{"formula": "Cs3La2TbTe6", "sg": "#12", "xc": "r²SCAN+rVV10", "remark": "4f levels left out", "theoretical direct band gap [eV]": 2.15, "theoretical SOC-corrected band gap [eV]": 1.51, "theoretical lowest direct energy gap with spin–orbit effects [eV]": 2.03}
{"formula": "RbIn2UBr6", "sg": "R3", "xc": "HSE06", "theoretical direct band gap [eV]": 2.99}
{"formula": "FeO8P2Sb", "sg": "#11", "xc": "HSE06", "theoretical direct band gap [eV]": 2.94, "theoretical SOC-corrected band gap [eV]": 2.91}
{"formula": "Al2H8Mg", "sg": "#164", "xc": "GW (G0W0@r²SCAN)", "theoretical direct band gap [eV]": 8.04, "QP weight at the VBM": 0.79, "quasiparticle renormalization factor Z at the CBM": 0.83}
{"formula": "Br6GaRb2Sc", "sg": "#148", "xc": "HSE06", "theoretical direct band gap [eV]": 3.35, "theoretical SOC-corrected band gap [eV]": 3.33}
{"formula": "ordered Sr0.5Ca0.5Se", "sg": "#194", "xc": "HSE06", "theoretical direct band gap [eV]": 3.54, "theoretical SOC-corrected band gap [eV]": 2.74}
{"formula": "Ca5ClCr3O12", "sg": "#173", "xc": "HSE06", "theoretical direct band gap [eV]": 2.38}
{"formula": "LiGaRh4O8", "sg": "F-43m", "xc": "HSE06", "theoretical direct band gap [eV]": 2.68, "theoretical SOC-corrected band gap [eV]": 2.66}